Formula; Space group; System; Method; Remark; Result
hexagonal BaCdOS; P63mc, hexagonal; (11-20)-oriented surface, 8.3 Å thick layer; PBEsol+D3; -; theoretical bandgap energy 2.2 eV
orthorhombic Sc2PdCuAl4; Amm2, orthorhombic; Zr on the Sc site (next to 10 Al and 3 Cu), sublattice concentration 1/8; DFT-PBEsol; -; substitutional energy 0.1 eV
α-diplatinum silicide; -; -; mBEEF; -; density of states within about 0.4 eV of the Fermi energy 0.243 states/eV per atom
orthorhombic TaV4Pd; Cmmm, orthorhombic; -; DFT (LDA); doubtful: it includes the strain energy of another functional's geometry; ΔH_mix relative to V5Pd (Cmmm) and Ta5Pd (Cmmm) 22.89 meV atom⁻¹
Co8Sn; I4/mmm; (101) surface, 9.7 Å film; DFT (r2SCAN); -; "mean NN distance 2.373 Å; slab thickness d between the centres of the outermost atoms 8.384 Å; shortest interatomic distance 2.290 Å"
hexagonal AuGa; P63/mmc, hexagonal; (11-20)-oriented surface, 9.6 Å thick layer; r2SCAN+SOC; -; density of states within about 0.2 eV of the Fermi energy 0.397 states/eV per atom
tetragonal Sc5Bi4Te; I4/m, tetragonal; -; hybrid DFT (HSE06); -; density of states within about 0.4 eV of the Fermi energy 0.276 states/eV per atom
kesterite MgCu2SnSe4; -; Bi on the Sn site, sublattice concentration 1/4; DFT (r2SCAN); -; theoretical electronic gap between occupied and empty levels 0.000 eV